monoclinic MoSb$_2$Se (space group P2$_1$/c)
functional: r2SCAN+rVV10
calculated density: 7.00 g/cm^3
E$_{hull}$ (compound itself excluded from the hull): -22 meV per atom
cohesive energy: 3.89 eV atom⁻¹
DOS at E$_F$: 0.21 per eV per atom

trigonal lithium silver iodide LiAgI$_2$ (space group P3m1)
functional: r2SCAN+rVV10
calculated density: 4.57 g/cm^3
E$_{hull}$ (compound itself excluded from the hull): 13 meV per atom
cohesive energy: 2.71 eV atom⁻¹

tetragonal lithium barium phosphide Li$_2$BaP$_2$ (space group I4/mmm)
functional: r²SCAN
calculated density: 3.54 g/cm^3
E$_{hull}$ (compound itself excluded from the hull): -22 meV per atom
cohesive energy: 3.39 eV atom⁻¹

rhombohedral Sc$_2$GeSe (space group R$\bar{3}$m)
functional: r2SCAN+rVV10
calculated density: 4.85 g/cm^3
E$_{hull}$ (compound itself excluded from the hull): 6 meV per atom
cohesive energy: 5.24 eV atom⁻¹
DOS at E$_F$: 0.15 per eV per atom

orthorhombic intermetallic SrCu$_6$Ga$_6$ (space group Immm)
functional: r²SCAN
calculated density: 7.63 g/cm^3
E$_{hull}$ (compound itself excluded from the hull): 42 meV per atom
cohesive energy: 3.45 eV atom⁻¹
DOS at E$_F$: 0.29 per eV per atom

hexagonal erbium copper aluminum silicide Er$_3$CuAl$_3$Si$_2$ (space group P$\bar{6}$2m)
functional: r²SCAN
calculated density: 6.99 g/cm^3
E$_{hull}$ (compound itself excluded from the hull): -14 meV per atom
DOS at E$_F$: 0.37 per eV per atom

tetragonal lanthanum lead telluride La$_2$PbTe (space group P4/mmm)
functional: r2SCAN+rVV10
calculated density: 7.28 g/cm^3
E$_{hull}$ (compound itself excluded from the hull): -8 meV per atom
cohesive energy: 4.89 eV atom⁻¹
DOS at E$_F$: 0.28 per eV per atom

tetragonal thorium cobalt germanide ThCo$_2$Ge$_2$ (space group I4/mmm), non-spin-polarized
functional: r²SCAN
calculated density: 10.00 g/cm^3
cohesive energy: 5.12 eV atom⁻¹
DOS at E$_F$: 1.019 per eV per atom

tetragonal potassium platinum silicide KPt$_4$Si$_4$ (space group I422)
functional: r²SCAN
calculated density: 9.50 g/cm^3
E$_{hull}$ (compound itself excluded from the hull): -94 meV per atom
cohesive energy: 5.45 eV atom⁻¹
DOS at E$_F$: 0.12 per eV per atom
experiment: KPt4Si4 (tetragonal, I4/mcm): density 9.34 g/cm³ (directly measured, not X-ray density)

monoclinic hafnium nickel germanide Hf$_3$NiGe$_3$ (space group C2/m)
functional: r²SCAN
calculated density: 11.45 g/cm^3
E$_{hull}$ (compound itself excluded from the hull): 19 meV per atom
cohesive energy: 5.81 eV atom⁻¹
DOS at E$_F$: 0.43 per eV per atom

tetragonal CuPN$_2$ (space group I$\bar{4}$2d)
functional: r2SCAN+rVV10
calculated density: 5.35 g/cm^3
cohesive energy: 4.64 eV atom⁻¹

hexagonal niobium nitride Nb$_5$N$_6$ (space group P6$_3$/mcm)
functional: r²SCAN
calculated density: 7.45 g/cm^3
cohesive energy: 6.82 eV atom⁻¹
DOS at E$_F$: 0.409 per eV per atom

cubic stannic carbonate (Sn(CO$_3$)$_2$) (space group Pa$\bar{3}$)
functional: r2SCAN+rVV10
calculated density: 3.76 g/cm^3
E$_{hull}$ (compound itself excluded from the hull): 34 meV per atom
cohesive energy: 5.54 eV atom⁻¹

monoclinic magnesium cadmium sulfide Mg$_2$CdS$_3$ (space group Cc)
functional: r2SCAN+rVV10
calculated density: 3.06 g/cm^3
E$_{hull}$ (compound itself excluded from the hull): 39 meV per atom
cohesive energy: 3.72 eV atom⁻¹

MnP-type rhodium monosilicide
functional: r²SCAN
calculated density: 7.96 g/cm^3
E$_{hull}$ (compound itself excluded from the hull): -49 meV per atom
cohesive energy: 5.89 eV atom⁻¹
DOS at E$_F$: 0.27 per eV per atom
experiment: density 8.071 g/cm³ (MnP type, X-ray density)

m = 4 monophosphate tungsten bronze W$_2$O$_4$(PO$_4$)
functional: r2SCAN+rVV10
calculated density: 5.82 g/cm^3
E$_{hull}$ (compound itself excluded from the hull): -3 meV per atom
cohesive energy: 6.28 eV atom⁻¹
DOS at E$_F$: 0.22 per eV per atom